Calculated properties

NiCdSn₈ (C222) / PBEsol / a-axis lattice constant: 6.545 angstrom / b-axis lattice constant: 11.37 angstrom / c lattice constant: 6.558 angstrom / crystallographic density Dx: 7.627 g/cm^3 / mean NN distance: 2.719 angstrom
SnCdO₂ (Cmc2₁) / PBEsol0 / calculated bandgap: 1.78 eV
MgZnPI (P3m1), -0.8% biaxial strain in the (0001) plane / AM05 / E_strain: 1.093 meV atom⁻¹ / mean in-plane stress σ∥ (positive = tensile): -0.797 GPa
TiWRu₂ (P4/mmm) / LAK / calculated bandgap: 0.00 eV
MgHfTa₂O₈ (C2), -0.5% uniaxial strain along [001] / PBE / E_strain: 0.274 meV atom⁻¹ / σ_uniaxial (tensile > 0): -1.473 GPa
HfSeTe (C2/m), -1.5% uniaxial strain along [010] / PBE / DOS(EF): 0.162 states/eV per atom
AgCuSe (P4/nmm) / vdW-DF-C09 (remark: doubtful: it includes the strain energy of another functional's geometry) / E_form: -0.01 eV per atom
C₅Si₇ (P3m1), +3.6% shear strain between [1-100] and [0001] / GFN1-xTB (tight binding) / mean density of states in a window of roughly ±0.4 eV centred on EF: 0.149 states/eV per atom / E_strain: 3.863 meV atom⁻¹ / stress in shear: 2.728 GPa